Relaxed structures from a DFT study of interstitial H near the interface of SiO2 on Ge(001)

They can include metastable forms and reference structures, such as a clean host or a free molecule. Learned potentials proposed many of the starting structures, and made any amorphous part.

A periodic cell (Ge96H5O71Si30, charge -1), relaxed in r2SCAN:
202
Lattice="11.3532 0 0 0 11.3532 0 -0.0758 -0.4005 28.642" pbc="T T T"
O 7.992 7.92 0.005
O 11.177 6.219 0.078
O 5.701 11.188 0.496
Ge 9.839 10.092 0.674
Ge 9.398 3.278 0.87
Ge 6.965 6.769 0.858
Ge 6.74 1.132 1.102
Ge 3.636 3.643 1.082
Ge 1.133 6.837 1.088
Ge 4.532 10.021 1.077
Ge 1.962 1.827 1.166
Ge 8.56 5.347 2.102
Ge 11.199 8.577 2.194
Ge 11.339 2.747 2.294
Ge 5.63 8.253 2.324
Ge 8.466 11.266 2.318
Ge 5.487 2.749 2.403
Ge 2.622 5.417 2.404
Ge 2.869 11.273 2.4
Ge 9.809 6.995 3.565
Ge 9.94 1.288 3.726
Ge 7.04 4.172 3.674
Ge 4.122 6.9 3.703
Ge 7.075 9.742 3.708
Ge 1.333 9.842 3.69
Ge 4.237 1.269 3.891
Ge 1.272 4.08 3.89
Ge 8.442 2.706 5.089
Ge 5.596 5.527 5.128
Ge 11.206 5.614 5.118
Ge 8.472 8.342 5.124
Ge 2.727 8.37 5.098
Ge 2.768 2.685 5.24
Ge 5.671 11.161 5.184
Ge 11.291 11.211 5.172
Ge 9.823 4.156 6.531
Ge 7.016 6.958 6.538
Ge 4.169 9.767 6.54
Ge 1.339 1.271 6.607
Ge 7.073 1.276 6.561
Ge 4.207 4.118 6.594
Ge 1.32 6.969 6.558
Ge 9.875 9.765 6.563
Ge 11.267 2.741 7.946
Ge 5.634 2.686 7.984
Ge 2.765 5.547 7.967
Ge 8.42 5.545 7.976
Ge 5.598 8.364 7.95
Ge 11.284 8.378 8.008
Ge 2.768 11.196 7.98
Ge 8.472 11.208 7.971
Ge 4.196 1.26 9.39
Ge 9.876 1.307 9.359
Ge 1.351 4.122 9.39
Ge 7.034 4.119 9.408
Ge 9.85 6.95 9.412
Ge 4.192 6.959 9.382
Ge 1.348 9.808 9.419
Ge 7.013 9.79 9.363
Ge 11.28 -0.078 10.796
Ge 2.772 2.681 10.802
Ge 8.466 2.689 10.793
Ge 5.603 5.538 10.805
Ge 11.293 5.533 10.817
Ge 2.795 8.39 10.792
Ge 8.418 8.393 10.806
Ge 5.61 11.192 10.802
Ge 7.047 1.254 12.192
Ge 4.207 4.092 12.209
Ge 9.893 4.072 12.221
Ge 1.381 6.985 12.188
Ge 6.998 6.973 12.237
Ge 4.192 9.792 12.249
Ge 9.819 9.882 12.179
Ge 1.351 1.288 12.263
Ge 11.295 8.495 13.494
Ge 5.65 2.648 13.604
Ge 2.8 5.534 13.587
Ge 8.447 5.506 13.561
Ge 2.749 -0.166 13.671
Ge 8.408 -0.115 13.701
Ge 11.292 2.686 13.717
Ge 5.575 8.377 13.705
Ge 9.919 6.992 14.802
Ge 4.181 1.273 15.035
Ge 7.084 4.062 15
Ge 1.338 4.219 15.063
Ge 4.139 6.95 15.108
Ge 1.346 9.755 15.102
Ge 6.98 9.793 15.146
Ge 9.848 1.269 15.167
Ge 0.376 6.189 16.193
Ge 3.046 3.013 16.291
Ge 5.494 5.304 16.331
Ge 8.703 8.466 16.269
Ge 8.796 3.062 16.436
Ge 2.235 7.854 16.353
Ge 5.533 -0.107 16.524
Ge 11.025 10.907 16.497
H 9.876 4.131 16.601
O 9.976 9.531 16.848
O 4.229 4.195 16.896
O 6.623 1.004 17.372
O 2.431 2.343 17.828
O 6.475 5.682 17.782
O 10.851 6.083 17.75
O 8.261 7.675 17.78
H 2.514 8.185 17.817
O 4.591 10.44 17.825
O 8.373 2.717 18.136
O 5.679 8.078 18.124
O -0.027 -0.009 18.202
Si 6.929 7.086 18.455
Si 7.034 1.951 18.618
O 1.238 4.515 18.73
Si 5.17 9.388 18.919
O 5.873 3 18.98
Si 2.205 3.288 19.113
Si 0.128 5.604 19.155
O 8.962 10.638 19.294
Si 10.565 10.756 19.51
O 3.553 3.966 19.656
O 6.436 9.993 19.696
O 0.806 6.879 19.892
O 11.052 9.263 19.891
O 7.258 1.109 19.974
O 4.069 8.917 19.986
Si 5.062 3.761 20.126
O 10.357 4.924 20.078
O 7.256 7.028 20.062
Si 7.647 10.912 20.182
O 1.603 2.422 20.34
O 5.585 5.232 20.46
O 10.863 0.392 20.755
Si 0.497 8.202 20.773
O 9.546 2.639 21.192
Si 6.867 5.887 21.157
Si 9.558 4.254 21.302
O 8.045 4.792 21.27
O 1.863 8.902 21.297
Si 3.401 8.415 21.36
O 5.104 2.98 21.544
O 3.367 6.789 21.466
O 7.905 10.618 21.743
O 1.674 4.567 21.825
Si 10.443 1.467 21.877
Si 1.613 2.921 21.884
O 11.067 7.708 22.108
Si 2.67 5.707 22.461
O 0.356 2.196 22.564
O 4.18 9.077 22.614
O 10.305 4.638 22.69
O 6.467 6.39 22.654
O 2.878 2.445 22.753
Si 4.253 3.283 22.891
Si 8.191 0.056 23.125
O 9.671 0.687 23.065
O 3.873 4.846 23.137
O 7.166 1.293 23.305
O 4.844 0.145 23.543
O 1.77 6.589 23.479
Si 0.37 7.421 23.57
Si 4.357 10.006 23.932
O 5.112 2.729 24.116
O 8.323 5.356 24.116
Si 5.808 1.276 24.177
Si 9.909 5.166 24.161
Si 7.054 6.328 24.179
O 0.64 8.848 24.26
O 7.981 10.373 24.338
O 10.679 6.558 24.438
O 7.544 7.813 24.545
O 2.926 10.16 24.647
O 5.516 9.401 24.896
Si 7.117 9.254 25.126
Si 1.641 9.486 25.346
O 10.238 4.135 25.36
O 6.132 5.733 25.39
O 6.151 1.005 25.731
O 8.373 2.422 26.144
O 0.819 10.577 26.222
O 2.187 8.29 26.294
Si 9.261 3.714 26.589
Si 6.903 2.031 26.738
H 9.582 7.822 26.7
O 7.543 9.313 26.688
O 6.047 3.422 26.803
Si 6.555 4.968 26.788
O 8.188 4.919 26.898
Si 8.626 8.496 27.604
Si 0.813 10.856 27.828
O 10.131 3.433 27.916
Si 2.508 8.404 27.875
O 1.672 0.837 28.115
O 5.962 5.706 28.103
O 3.987 8.986 28.122
O 7.124 1.347 28.151
H 3.908 3.583 28.282
H 11.101 4.898 28.401
O 10.732 -0.332 28.55
O 1.456 9.5 28.498
O 2.327 6.991 28.599

A periodic cell (Ge96H5O71Si30, charge +1), relaxed in r2SCAN:
202
Lattice="11.3532 0 0 0 11.3532 0 -0.0758 -0.4005 28.642" pbc="T T T"
O 10.94 0.092 0.055
O 8.129 8.125 0.19
O 11.347 5.712 0.345
O 5.681 11.188 0.348
Ge 10.307 4.364 0.853
Ge 6.976 6.911 0.867
Ge 10.059 10.176 0.944
Ge 6.692 1.121 1.018
Ge 4.543 10.025 1.041
Ge 2.059 1.847 1.106
Ge 3.705 3.679 1.053
Ge 1.222 6.724 1.115
Ge 8.481 5.453 2.148
Ge 0.094 2.737 2.279
Ge 11.319 8.465 2.257
Ge 8.398 11.301 2.314
Ge 5.499 2.717 2.385
Ge 2.76 5.43 2.447
Ge 5.647 8.325 2.359
Ge 2.909 11.292 2.373
Ge 9.836 6.987 3.619
Ge 9.941 1.336 3.667
Ge 7.059 4.117 3.664
Ge 4.198 6.93 3.747
Ge 1.405 9.864 3.697
Ge 7.101 9.753 3.751
Ge 4.258 1.264 3.902
Ge 1.343 4.102 3.89
Ge 8.481 2.718 5.104
Ge 5.662 5.533 5.131
Ge 11.256 5.604 5.139
Ge 2.776 8.384 5.126
Ge 11.32 11.25 5.125
Ge 8.506 8.357 5.156
Ge 5.697 11.18 5.208
Ge 2.799 2.688 5.253
Ge 9.862 4.162 6.55
Ge 1.359 1.281 6.608
Ge 7.102 1.289 6.575
Ge 4.246 4.134 6.59
Ge 1.355 6.986 6.57
Ge 7.056 6.957 6.561
Ge 4.204 9.783 6.567
Ge 9.919 9.803 6.553
Ge 5.657 2.702 7.993
Ge 11.295 2.744 7.962
Ge 2.798 5.557 7.972
Ge 8.458 5.551 7.996
Ge 5.627 8.366 7.965
Ge 11.315 8.402 8.007
Ge 2.787 11.207 7.989
Ge 8.501 11.216 7.979
Ge 4.215 1.275 9.396
Ge 9.9 1.315 9.372
Ge 1.378 4.133 9.398
Ge 7.059 4.13 9.418
Ge 4.215 6.968 9.395
Ge 9.88 6.971 9.419
Ge 1.372 9.819 9.43
Ge 7.04 9.797 9.373
Ge 11.302 -0.071 10.807
Ge 2.791 2.69 10.814
Ge 8.482 2.693 10.803
Ge 5.623 5.545 10.813
Ge 11.317 5.549 10.822
Ge 2.814 8.399 10.803
Ge 8.441 8.403 10.818
Ge 5.627 11.2 10.806
Ge 7.062 1.259 12.199
Ge 4.224 4.102 12.218
Ge 9.909 4.086 12.224
Ge 1.398 7 12.203
Ge 7.015 6.981 12.243
Ge 9.839 9.894 12.194
Ge 1.366 1.298 12.277
Ge 4.206 9.805 12.259
Ge 11.313 8.511 13.512
Ge 5.663 2.652 13.607
Ge 2.815 5.542 13.594
Ge 8.459 5.514 13.568
Ge 2.762 -0.155 13.69
Ge 8.421 -0.107 13.712
Ge 11.301 2.698 13.725
Ge 5.586 8.383 13.707
Ge 9.93 7.003 14.805
Ge 4.197 1.288 15.046
Ge 7.085 4.069 15.002
Ge 1.35 4.228 15.066
Ge 4.144 6.962 15.113
Ge 1.352 9.775 15.133
Ge 6.989 9.796 15.143
Ge 9.85 1.29 15.18
Ge 0.38 6.193 16.198
Ge 3.052 3.023 16.306
Ge 5.492 5.311 16.331
Ge 8.711 8.474 16.271
Ge 2.238 7.859 16.364
Ge 5.544 -0.109 16.522
Ge 8.788 3.079 16.455
Ge 11.02 10.937 16.527
H 9.865 4.149 16.62
O 9.977 9.551 16.836
O 4.217 4.222 16.916
O 6.658 0.977 17.364
O 6.507 5.697 17.747
O 10.84 6.068 17.74
O 2.416 2.331 17.821
O 8.283 7.69 17.783
H 2.527 8.178 17.828
O 4.592 10.438 17.807
O 8.348 2.733 18.146
O 5.701 8.093 18.115
O 11.263 0.023 18.237
Si 6.946 7.096 18.444
Si 7.019 1.939 18.617
O 1.254 4.527 18.7
Si 5.152 9.386 18.914
O 5.82 2.954 18.955
Si 2.166 3.266 19.113
Si 0.115 5.578 19.144
O 8.913 10.613 19.347
Si 10.519 10.74 19.537
O 3.515 3.885 19.717
O 11.016 9.234 19.848
O 6.375 10 19.75
O 0.767 6.852 19.903
O 4.011 8.889 19.927
O 7.234 1.115 19.984
O 7.265 7.012 20.049
Si 5.047 3.73 20.119
O 10.355 4.859 20.051
Si 7.596 10.917 20.222
O 1.492 2.428 20.32
O 5.571 5.22 20.361
O 10.833 0.327 20.817
Si 0.448 8.189 20.755
Si 6.849 5.84 21.097
O 9.532 2.592 21.203
O 8.027 4.746 21.224
Si 9.54 4.208 21.274
Si 3.352 8.415 21.314
O 1.812 8.894 21.276
O 3.336 6.791 21.455
O 5.16 3.022 21.575
O 1.626 4.564 21.83
O 7.826 10.658 21.797
Si 10.426 1.433 21.914
Si 1.575 2.915 21.869
O 11.013 7.719 22.1
Si 2.627 5.71 22.446
O 4.126 9.134 22.543
O 0.345 2.17 22.589
O 6.416 6.294 22.602
O 2.883 2.44 22.674
O 10.274 4.615 22.668
Si 4.236 3.301 22.878
O 9.632 0.686 23.117
O 3.828 4.856 23.132
Si 8.139 0.088 23.174
O 7.133 1.33 23.408
O 1.731 6.608 23.46
O 4.812 0.178 23.577
Si 0.323 7.419 23.551
Si 4.275 10.04 23.871
Si 9.891 5.143 24.136
O 8.302 5.337 24.117
Si 7.025 6.296 24.106
Si 5.75 1.314 24.237
O 5.046 2.76 24.15
O 0.56 8.837 24.284
O 10.643 6.542 24.426
O 7.479 7.816 24.385
O 7.896 10.392 24.389
O 2.833 10.213 24.57
O 5.402 9.371 24.84
Si 6.997 9.211 25.018
Si 1.597 9.502 25.308
O 10.223 4.129 25.36
O 6.139 5.759 25.38
O 6.046 1.073 25.822
O 8.278 2.482 26.051
O 2.234 8.336 26.24
O 0.771 10.553 26.249
Si 9.22 3.705 26.556
H 9.333 7.459 26.568
O 7.357 9.124 26.617
Si 6.864 2.105 26.761
Si 6.579 5.041 26.783
O 6.034 3.513 26.906
O 8.214 4.96 26.924
Si 8.485 8.31 27.409
Si 2.492 8.332 27.825
Si 0.887 10.844 27.838
O 9.972 3.241 27.904
H 9.477 9.381 27.941
O 1.759 0.825 28.074
O 6.055 5.917 28.053
O 7.226 1.482 28.198
O 3.994 8.777 28.196
H 3.978 3.654 28.265
O 2.118 6.881 28.393
O 1.514 9.476 28.494

A periodic cell (Ge96H5O71Si30, charge +1), relaxed in r2SCAN:
202
Lattice="11.3532 0 0 0 11.3532 0 -0.0758 -0.4005 28.642" pbc="T T T"
O 8.633 8.542 0.091
O 0.046 5.668 0.305
O 5.649 11.235 0.304
Ge 10.37 4.314 0.816
Ge 7.31 7.163 0.841
Ge 6.709 1.1 1.024
Ge 3.63 3.555 1.002
Ge 4.549 10.045 1.006
Ge 1.921 1.739 1.133
Ge 1.248 6.673 1.127
Ge 9.804 9.798 1.079
Ge 8.597 5.492 2.126
Ge 0 8.378 2.339
Ge 5.749 8.399 2.313
Ge 0.077 2.735 2.361
Ge 5.478 2.692 2.353
Ge 2.788 5.361 2.418
Ge 2.901 11.245 2.375
Ge 8.388 11.268 2.371
Ge 7.049 4.148 3.591
Ge 9.922 1.317 3.696
Ge 4.261 6.912 3.658
Ge 9.893 6.941 3.707
Ge 1.414 9.834 3.719
Ge 7.085 9.789 3.83
Ge 4.244 1.255 3.892
Ge 1.366 4.105 3.924
Ge 8.468 2.741 5.078
Ge 5.684 5.541 5.106
Ge 2.828 8.361 5.094
Ge 11.328 11.236 5.138
Ge 11.288 5.576 5.208
Ge 8.511 8.348 5.177
Ge 5.664 11.195 5.25
Ge 2.806 2.673 5.266
Ge 1.364 1.268 6.621
Ge 7.098 1.313 6.574
Ge 4.263 4.136 6.577
Ge 9.86 4.138 6.568
Ge 7.064 6.947 6.571
Ge 1.401 6.986 6.577
Ge 4.202 9.764 6.584
Ge 9.929 9.796 6.567
Ge 5.664 2.714 8
Ge 11.297 2.726 7.975
Ge 8.466 5.544 8.005
Ge 2.822 5.55 7.979
Ge -0.013 8.4 8.009
Ge 5.637 8.359 7.976
Ge 2.786 11.192 8.003
Ge 8.504 11.226 7.972
Ge 4.221 1.274 9.394
Ge 9.903 1.307 9.384
Ge 1.387 4.13 9.396
Ge 7.066 4.132 9.431
Ge 4.227 6.965 9.407
Ge 9.896 6.968 9.417
Ge 1.376 9.818 9.448
Ge 7.048 9.801 9.371
Ge 5.635 -0.151 10.807
Ge 11.303 -0.074 10.819
Ge 2.796 2.687 10.815
Ge 8.489 2.692 10.811
Ge -0.025 5.547 10.825
Ge 5.634 5.546 10.824
Ge 2.822 8.395 10.812
Ge 8.456 8.408 10.814
Ge 7.069 1.259 12.206
Ge 4.23 4.102 12.218
Ge 9.917 4.087 12.228
Ge 1.403 7 12.211
Ge 7.026 6.988 12.242
Ge 9.843 9.894 12.202
Ge 1.37 1.299 12.28
Ge 4.212 9.808 12.261
Ge -0.037 8.513 13.519
Ge 5.667 2.655 13.607
Ge 2.822 5.541 13.596
Ge 8.466 5.52 13.568
Ge 2.765 -0.153 13.692
Ge 8.43 -0.104 13.72
Ge 11.307 2.697 13.73
Ge 5.596 8.388 13.706
Ge 9.93 7.008 14.811
Ge 4.2 1.292 15.044
Ge 7.089 4.076 14.999
Ge 1.356 4.229 15.066
Ge 4.153 6.966 15.11
Ge 1.357 9.779 15.139
Ge 6.996 9.8 15.144
Ge 9.859 1.291 15.192
Ge 0.389 6.198 16.188
Ge 3.057 3.027 16.306
Ge 5.499 5.319 16.332
Ge 8.711 8.478 16.283
Ge 8.794 3.09 16.449
Ge 2.248 7.862 16.363
Ge 5.551 -0.101 16.513
Ge 11.028 10.936 16.545
H 9.874 4.158 16.613
O 9.98 9.552 16.844
O 4.213 4.238 16.907
O 6.66 0.999 17.343
O 6.512 5.707 17.747
O 10.838 6.081 17.724
O 2.424 2.337 17.822
O 8.263 7.719 17.8
H 2.538 8.173 17.828
O 4.6 10.447 17.797
O 8.34 2.759 18.139
O 5.672 8.085 18.152
O 11.285 0.004 18.258
Si 6.934 7.104 18.461
Si 7.008 1.964 18.598
O 1.245 4.529 18.682
O 5.803 2.974 18.928
Si 5.148 9.406 18.921
Si 2.163 3.277 19.108
Si 0.112 5.588 19.127
O 8.914 10.663 19.346
Si 10.519 10.74 19.556
O 3.508 3.908 19.709
O 6.388 10.014 19.735
O 0.771 6.86 19.881
O 3.996 8.965 19.945
O 10.963 9.219 19.871
O 7.209 1.145 19.967
O 10.345 4.877 20.029
Si 5.04 3.736 20.11
O 7.268 7.007 20.063
Si 7.589 10.954 20.213
O 1.491 2.444 20.319
O 5.569 5.221 20.367
O 10.848 0.313 20.843
Si 0.429 8.178 20.756
Si 6.854 5.827 21.103
O 9.552 2.591 21.159
Si 9.543 4.205 21.248
O 8.025 4.726 21.212
Si 3.33 8.464 21.32
O 1.78 8.909 21.268
O 3.348 6.836 21.433
O 5.151 3.008 21.557
O 1.635 4.591 21.813
O 7.805 10.717 21.79
Si 10.429 1.445 21.911
Si 1.572 2.94 21.866
O 11.015 7.663 22.098
Si 2.651 5.736 22.413
O 0.344 2.189 22.586
O 10.283 4.604 22.64
O 6.436 6.258 22.617
O 4.07 9.197 22.563
O 2.877 2.469 22.678
Si 4.239 3.32 22.863
O 9.602 0.741 23.117
O 3.856 4.883 23.085
Si 8.106 0.145 23.172
O 7.092 1.376 23.43
O 1.778 6.624 23.449
Si 0.348 7.391 23.545
O 4.766 0.222 23.654
Si 4.23 10.075 23.911
Si 9.938 5.106 24.126
O 8.364 5.38 24.127
Si 7.077 6.327 24.105
O 5.03 2.812 24.158
Si 5.722 1.363 24.283
O 7.467 7.878 24.3
O 0.561 8.821 24.251
O 10.721 6.481 24.445
O 7.847 10.445 24.37
O 2.798 10.218 24.638
O 5.368 9.384 24.846
Si 6.968 9.247 24.993
O 10.268 4.031 25.3
Si 1.553 9.472 25.327
O 6.255 5.796 25.423
O 6.004 1.17 25.877
O 8.301 2.431 26.064
O 2.168 8.297 26.264
O 0.67 10.47 26.26
Si 9.316 3.604 26.537
H 8.645 6.922 26.524
O 7.383 9.143 26.566
H 9.946 8.912 26.724
Si 6.88 2.16 26.81
Si 6.755 5.109 26.819
O 6.122 3.616 27.002
O 8.364 4.869 26.951
Si 8.667 8.273 27.038
Si 2.446 8.321 27.846
O 10.093 3.141 27.878
Si 0.579 10.639 27.866
O 6.396 6.142 28.046
O 1.229 0.717 28.218
O 7.245 1.524 28.241
H 3.902 3.562 28.218
O 3.938 8.837 28.17
O 2.178 6.857 28.444
O 1.41 9.396 28.539
O 10.428 10.492 28.498

A periodic cell (Ge96H5O71Si30, net moment 1 μB), relaxed in r2SCAN:
202
Lattice="11.3532 0 0 0 11.3532 0 -0.0758 -0.4005 28.642" pbc="T T T"
O 8.2 7.973 0.036
Ge 9.634 10.491 0.294
O 0.03 5.685 0.38
O 5.654 11.211 0.395
Ge 7.003 6.915 0.806
Ge 10.301 4.374 0.877
Ge 6.666 1.142 1.08
Ge 2.024 1.841 1.083
Ge 3.686 3.662 1.062
H 10.587 9.423 1.114
Ge 4.491 10.053 1.051
Ge 1.191 6.746 1.195
Ge 8.446 -0.017 2.245
Ge 8.462 5.455 2.157
Ge 0.083 2.734 2.289
Ge 5.654 8.328 2.298
Ge 5.46 2.723 2.412
Ge 2.773 5.43 2.433
Ge 11.293 8.38 2.419
Ge 2.852 11.285 2.38
Ge 9.939 1.319 3.662
Ge 7.056 4.101 3.67
Ge 4.227 6.924 3.725
Ge 9.831 6.9 3.702
Ge 1.402 9.823 3.734
Ge 7.139 9.754 3.672
Ge 4.233 1.238 3.903
Ge 1.361 4.093 3.884
Ge 8.491 2.698 5.104
Ge 5.67 5.525 5.131
Ge 8.489 8.341 5.145
Ge 2.81 8.368 5.132
Ge 11.318 11.231 5.129
Ge 11.258 5.534 5.185
Ge 5.712 11.145 5.169
Ge 2.794 2.666 5.26
Ge 9.912 9.78 6.546
Ge 1.356 1.255 6.613
Ge 7.099 1.262 6.555
Ge 4.248 4.117 6.583
Ge 9.867 4.107 6.586
Ge 7.058 6.945 6.566
Ge 1.368 6.962 6.561
Ge 4.237 9.757 6.57
Ge 5.661 2.677 7.98
Ge 11.298 2.695 7.989
Ge 2.8 5.533 7.972
Ge 8.464 5.53 7.994
Ge 5.639 8.341 7.98
Ge 11.319 8.378 7.995
Ge 2.8 11.181 7.978
Ge 8.496 11.191 7.972
Ge 4.22 1.251 9.389
Ge 9.899 1.271 9.383
Ge 1.384 4.105 9.399
Ge 7.064 4.103 9.41
Ge 4.22 6.94 9.395
Ge 9.889 6.947 9.415
Ge 1.381 9.792 9.419
Ge 7.05 9.771 9.38
Ge 11.306 -0.112 10.809
Ge 2.799 2.662 10.813
Ge 8.485 2.664 10.799
Ge 5.628 5.514 10.809
Ge 11.323 5.522 10.819
Ge 2.818 8.37 10.798
Ge 8.454 8.377 10.82
Ge 5.63 11.175 10.802
Ge 7.066 1.231 12.198
Ge 4.232 4.073 12.215
Ge 9.914 4.056 12.217
Ge 1.406 6.97 12.198
Ge 7.021 6.952 12.237
Ge 9.849 9.859 12.2
Ge 1.371 1.266 12.27
Ge 4.209 9.777 12.253
Ge -0.028 8.478 13.511
Ge 5.671 2.628 13.604
Ge 2.82 5.51 13.589
Ge 8.464 5.483 13.562
Ge 2.765 -0.187 13.686
Ge 8.426 -0.14 13.707
Ge 11.306 2.664 13.717
Ge 5.591 8.353 13.701
Ge 9.943 6.967 14.795
Ge 4.205 1.259 15.034
Ge 7.094 4.042 15.003
Ge 1.357 4.192 15.059
Ge 4.148 6.932 15.107
Ge 1.359 9.743 15.134
Ge 6.997 9.76 15.142
Ge 9.855 1.257 15.171
Ge 0.388 6.154 16.19
Ge 3.06 2.988 16.297
Ge 5.495 5.282 16.327
Ge 8.723 8.431 16.261
Ge 8.798 3.046 16.448
Ge 2.242 7.824 16.361
Ge 5.554 -0.133 16.509
Ge 11.018 10.903 16.52
H 9.878 4.112 16.615
O 9.975 9.518 16.838
O 4.224 4.186 16.908
O 6.66 0.953 17.366
O 10.846 6.022 17.732
O 2.436 2.296 17.819
O 6.486 5.67 17.761
O 8.317 7.615 17.766
H 2.532 8.136 17.826
O 4.593 10.417 17.791
O 8.361 2.703 18.142
O 5.761 8.103 18.072
O 11.24 -0.005 18.232
Si 6.964 7.067 18.432
Si 7.032 1.913 18.616
O 1.262 4.485 18.697
Si 5.157 9.358 18.887
O 5.84 2.933 18.962
Si 2.186 3.233 19.108
Si 0.127 5.542 19.137
O 8.896 10.549 19.351
Si 10.503 10.7 19.53
O 3.532 3.868 19.704
O 3.999 8.798 19.847
O 11.023 9.203 19.842
O 6.337 9.99 19.773
O 0.787 6.824 19.875
O 7.252 1.085 19.98
O 7.262 6.997 20.042
Si 5.06 3.707 20.124
O 10.373 4.834 20.058
Si 7.585 10.883 20.229
O 1.523 2.389 20.317
O 5.583 5.194 20.381
Si 0.463 8.152 20.739
O 10.813 0.299 20.801
Si 6.861 5.829 21.103
O 9.531 2.571 21.198
O 8.044 4.74 21.22
Si 9.551 4.187 21.28
Si 3.369 8.37 21.265
O 1.83 8.857 21.252
O 3.343 6.75 21.445
O 5.156 2.985 21.573
O 1.635 4.53 21.823
O 7.822 10.631 21.801
Si 10.422 1.405 21.904
Si 1.584 2.881 21.866
O 11.026 7.665 22.074
Si 2.633 5.678 22.444
O 4.197 9.123 22.432
O 0.348 2.134 22.571
O 6.437 6.296 22.604
O 2.884 2.407 22.683
O 10.286 4.576 22.676
Si 4.24 3.264 22.883
O 9.639 0.656 23.109
O 3.834 4.821 23.13
Si 8.146 0.057 23.181
O 7.149 1.307 23.415
O 1.738 6.58 23.452
Si 0.323 7.388 23.539
O 4.841 0.143 23.561
Si 4.319 9.987 23.794
O 5.051 2.72 24.149
Si 9.893 5.108 24.144
O 8.303 5.293 24.1
Si 7.047 6.28 24.113
Si 5.765 1.278 24.244
O 0.546 8.823 24.235
O 10.649 6.508 24.414
O 7.541 7.783 24.4
O 7.91 10.359 24.389
O 2.863 10.109 24.451
O 5.425 9.294 24.754
Si 7.013 9.171 25.02
Si 1.598 9.513 25.235
O 10.218 4.095 25.366
O 6.138 5.747 25.368
O 6.056 1.038 25.826
O 8.285 2.443 26.082
O 0.854 10.693 26.065
O 2.139 8.374 26.25
Si 9.213 3.685 26.572
H 9.537 7.957 26.577
O 7.275 9.129 26.62
Si 6.858 2.08 26.777
Si 6.569 5.02 26.774
O 6.024 3.489 26.863
O 8.201 4.94 26.904
Si 8.531 8.566 27.476
Si 0.779 -0.359 27.658
Si 2.329 8.461 27.847
O 9.968 3.254 27.925
O 1.72 0.903 28.029
O 6.018 5.847 28.062
O 10.647 -0.04 28.215
O 7.183 1.488 28.231
O 3.834 8.932 28.188
H 3.99 3.614 28.275
O 1.302 9.621 28.403
O 2.006 7.026 28.473
